First-principles data

crystal	system	method	remark	result
vertically stacked bilayer of SnSSe over PtSe2 (SnSSe ordered Se-Sn-S from below) in AbC BcA stacking	site order bottom to top, uppercase = anion, coherently strained layers	rev-vdW-DF2 with spin-orbit coupling	not checked against measurements	E_VBM − E_vac (top-side vacuum, k at 0.31 of Γ→K) -5.924 eV; VBM weight on layer 1 from the bottom 82 %; VBM weight on layer 2 from the bottom 18 %; conduction band minimum at M relative to the top vacuum level -5.608 eV; fraction of the CBM state localized on layer 1 from the bottom 5 %; fraction of the CBM state localized on layer 2 from the bottom 95 %
bilayer of CdI2-type ZnCl2 on HfS2 with parallel layers in AbC/AbC stacking	site order bottom to top, uppercase = anion, coherently strained layers	HSE06 on r2SCAN+rVV10 geometries	not checked against measurements	valence-band maximum (VBM) at Γ vs. vacuum above the slab -6.874 eV; VBM weight on layer 1 from the bottom 100 %; VBM weight on layer 2 from the bottom 0.00 %; conduction band minimum at M relative to the top vacuum level -4.933 eV; fraction of the CBM state localized on layer 1 from the bottom 100 %; fraction of the CBM state localized on layer 2 from the bottom 0.00 %
ZrSe2 under SnSSe (Se-Sn-S from the bottom), AbC AcB-stacked bilayer	site order bottom to top, uppercase = anion, coherently strained layers	optB86b-vdW	not checked against measurements	valence band edge referenced to the upper vacuum level -5.955 eV; CB edge position vs. top vacuum level -5.600 eV
AbA BcB-stacked Janus bilayer WSSe (Se-W-S/S-W-Se)	at 8 GPa vertical pressure, sites listed from the bottom up, capitals for anions	LDA	not checked against measurements	valence band edge referenced to the upper vacuum level -4.280 eV; CB edge position vs. top vacuum level -3.775 eV
bilayer of WSiGeN4 (N-Ge-N-W-N-Si-N from the bottom) on MoSi2N4 in AbBcBbA CaAbAaC stacking	site order bottom to top, uppercase = anion, coherently strained layers	LDA	not checked against measurements	valence band edge referenced to the upper vacuum level -4.993 eV; CB edge position vs. top vacuum level -3.480 eV
MoS2 multilayer of 6 layers in the AbA BcB CaC BcB CaC AbA stacking order	sites labeled bottom to top, uppercase for anions and lowercase for cations	rev-vdW-DF2 with spin-orbit coupling	not checked against measurements	valence-band maximum (VBM) at Γ vs. vacuum above the slab -5.596 eV; VBM weight on layer 1 from the bottom 1 %; VBM weight on layer 2 from the bottom 10 %; VBM weight on layer 3 from the bottom 24 %; VBM weight on layer 4 from the bottom 29 %; VBM weight on layer 5 from the bottom 27 %
a bilayer of BiTeCl (Cl-Bi-Te from the bottom) on BiTeCl (Te-Bi-Cl from the bottom) in AbC BcA stacking	sites lettered from the bottom, anions in capitals	r2SCAN+rVV10	not checked against measurements	E_VBM − E_vac (top-side vacuum, k at 0.20 of Γ→K) -6.095 eV; VBM weight on layer 1 from the bottom 50 %; VBM weight on layer 2 from the bottom 50 %; energy of the conduction band bottom at the zone centre with the top-side vacuum level set to zero -4.048 eV; fraction of the CBM state localized on layer 1 from the bottom 50 %; fraction of the CBM state localized on layer 2 from the bottom 50 %
bilayer of α-In2Se3-type Al2Te3 (fourfold side down) on α-In2Se3-type Al2Te3 (fourfold side up) in AcBbA BaAcB stacking	sites labeled bottom to top, uppercase for anions and lowercase for cations	LDA	not checked against measurements	valence band edge referenced to the upper vacuum level -5.696 eV; CB edge position vs. top vacuum level -5.046 eV
vertically stacked bilayer of ZrSSe over PtSe2 (ZrSSe ordered Se-Zr-S from below) in AbC BcA stacking	site order bottom to top, uppercase = anion, coherently strained layers	HSE06 on r2SCAN+rVV10 geometries	not checked against measurements	valence-band maximum (VBM) at Γ vs. vacuum above the slab -6.087 eV; VBM weight on layer 1 from the bottom 98 %; VBM weight on layer 2 from the bottom 2 %; conduction band minimum at M relative to the top vacuum level -4.999 eV; fraction of the CBM state localized on layer 1 from the bottom 0.00 %; fraction of the CBM state localized on layer 2 from the bottom 100 %
bilayer of GaSe-type GaInSe2 (Se-In-Ga-Se from the bottom) on GaSe-type GaInSe2 (Se-Ga-In-Se from the bottom) in AbbA BaaB stacking	sites labeled bottom to top, uppercase for anions and lowercase for cations	optB86b-vdW	not checked against measurements	valence band edge referenced to the upper vacuum level -5.658 eV; CB edge position vs. top vacuum level -4.608 eV
AlInSe2Te in a single α-In2Se3-type layer with bottom-up stacking Se, Al, Te, In, Se	reversed form, fourfold metal above, in the cell of the polar form with fourfold metal below	HSE06 on r2SCAN+rVV10 geometries	not checked against measurements	valence band edge relative to the vacuum level above the top surface (at 0.13 of the distance from Γ to M) -5.070 eV; energy of the conduction band bottom at the zone centre with the top-side vacuum level set to zero -3.869 eV
bilayer of MoSiGeN4 (N-Si-N-Mo-N-Ge-N from the bottom) on MoSi2N4 in AbBcBbA BcCaCcB stacking	site order bottom to top, uppercase = anion, coherently strained layers	HSE06 on r2SCAN+rVV10 geometries	not checked against measurements	valence-band maximum (VBM) at Γ vs. vacuum above the slab -6.218 eV; VBM weight on layer 1 from the bottom 88 %; VBM weight on layer 2 from the bottom 12 %; CBM at K vs. vacuum (top surface) -4.212 eV; fraction of the CBM state localized on layer 1 from the bottom 0.00 %; fraction of the CBM state localized on layer 2 from the bottom 100 %
a bilayer of GaSe-type Ga2SSe (S-Ga-Ga-Se from the bottom) on HfS2 in AbC AbbA stacking	sites lettered from the bottom, anions in capitals, strained to a common lattice	rev-vdW-DF2 with spin-orbit coupling	not checked against measurements	valence-band maximum (VBM) at Γ vs. vacuum above the slab -5.940 eV; VBM weight on layer 1 from the bottom 0.00 %; VBM weight on layer 2 from the bottom 100 %; conduction band minimum at M relative to the top vacuum level -5.061 eV; fraction of the CBM state localized on layer 1 from the bottom 99 %; fraction of the CBM state localized on layer 2 from the bottom 1 %
a CuInP2S6-type monolayer of CuBiP2S6	relaxed from a polar start, dipole pointing up	r2SCAN+rVV10	not checked against measurements	valence band edge relative to the vacuum level above the top surface (at 0.53 of the distance from Γ to M) -6.059 eV; CBM at K vs. vacuum (top surface) -3.722 eV
untwisted (0°) bilayer CdBr2 in the AbC BcA registry	sites labeled bottom to top, uppercase for anions and lowercase for cations	rev-vdW-DF2 with spin-orbit coupling	not checked against measurements	valence-band maximum (VBM) at Γ vs. vacuum above the slab -7.152 eV; VBM weight on layer 1 from the bottom 50 %; VBM weight on layer 2 from the bottom 50 %; energy of the conduction band bottom at the zone centre with the top-side vacuum level set to zero -4.400 eV; fraction of the CBM state localized on layer 1 from the bottom 50 %; fraction of the CBM state localized on layer 2 from the bottom 50 %
bilayer of α-In2Se3-type Al2Se3 (fourfold side down) on α-In2Se3-type Al2Se3 (fourfold side up) in AcBbA CbBaC stacking	sites labeled bottom to top, uppercase for anions and lowercase for cations	rev-vdW-DF2	not checked against measurements	valence band edge referenced to the upper vacuum level -6.631 eV; CB edge position vs. top vacuum level -5.077 eV
bilayer of CdI2-type ZnBr2 on PtSe2 with parallel layers in AbC/AbC stacking	site order bottom to top, uppercase = anion, coherently strained layers	optB86b-vdW	not checked against measurements	valence band edge referenced to the upper vacuum level -5.624 eV; CB edge position vs. top vacuum level -4.260 eV
GaSe-type In2SeTe bilayer in AbbA CbbC stacking with the layers facing each other through their Te planes, each layer Te-In-In-Se from the interface outward	sites labeled bottom to top, uppercase for anions and lowercase for cations	optB86b-vdW	not checked against measurements	valence band edge referenced to the upper vacuum level -5.633 eV; CB edge position vs. top vacuum level -4.830 eV
6-layer WS2 stacked as AbA BcB CaC AbA CaC AbA (anion sites upper case, cation sites lower case)	sites labeled bottom to top, uppercase for anions and lowercase for cations	rev-vdW-DF2 with spin-orbit coupling	not checked against measurements	valence-band maximum (VBM) at Γ vs. vacuum above the slab -5.381 eV; VBM weight on layer 1 from the bottom 1 %; VBM weight on layer 2 from the bottom 6 %; VBM weight on layer 3 from the bottom 24 %; VBM weight on layer 4 from the bottom 40 %; VBM weight on layer 5 from the bottom 24 %
van der Waals heterostructure of monolayer SnSe2 on polar monolayer In2Te3 (α-In2Se3 structure)	(2×2)/(√3×√3)R30° supercell, polar layer strained to match, polarization pointing away from SnSe2 on its octahedral side	rev-vdW-DF2 with spin-orbit coupling	not checked against measurements	valence band maximum relative to the vacuum above, at Γ in the supercell's folded zone -5.794 eV; VBM weight on layer 1 from the bottom 99 %; VBM weight on layer 2 from the bottom 1 %; conduction band minimum at the supercell Γ point relative to the vacuum level above -5.481 eV; fraction of the CBM state localized on layer 1 from the bottom 2 %; fraction of the CBM state localized on layer 2 from the bottom 98 %
a bilayer of HfSSe (Se-Hf-S from the bottom) on SnS2 in AbC AbC stacking	sites lettered from the bottom, anions in capitals, strained to a common lattice	HSE06 on r2SCAN+rVV10 geometries	not checked against measurements	valence-band maximum (VBM) at Γ vs. vacuum above the slab -6.313 eV; VBM weight on layer 1 from the bottom 0.00 %; VBM weight on layer 2 from the bottom 100 %; conduction band minimum at M relative to the top vacuum level -4.986 eV; fraction of the CBM state localized on layer 1 from the bottom 55 %; fraction of the CBM state localized on layer 2 from the bottom 45 %
single CuInP2S6-type layer of CuGaP2Se6	up-polarized, optimized from a polar initial structure	r2SCAN+rVV10	not checked against measurements; another form is lower than the polar one	valence-band maximum (VBM) at Γ vs. vacuum above the slab -5.577 eV; energy of the conduction band bottom at the zone centre with the top-side vacuum level set to zero -4.342 eV
an NbOI2-type monolayer of NbOBr2	at -1% biaxial strain, relaxed from a polar start	LDA	not checked against measurements; it has no polar well	valence band edge referenced to the upper vacuum level -5.859 eV; CB edge position vs. top vacuum level -5.166 eV
a bilayer of MoSSe (S-Mo-Se from the bottom) on MoSSe (Se-Mo-S from the bottom) in AbA BcB stacking	under a vertical pressure of 4 GPa, sites lettered from the bottom, anions in capitals	r2SCAN+rVV10	not checked against measurements	valence-band maximum (VBM) at Γ vs. vacuum above the slab -4.634 eV; VBM weight on layer 1 from the bottom 46 %; VBM weight on layer 2 from the bottom 54 %; CBM at K vs. vacuum (top surface) -3.994 eV; fraction of the CBM state localized on layer 1 from the bottom 100 %; fraction of the CBM state localized on layer 2 from the bottom 0.00 %